First-principles data

- Pb2HgZnS4 (space group Cm): MACE-MPA-0 (machine-learned potential) (remark: without LO-TO splitting) top zone-centre optical mode 287 cm-1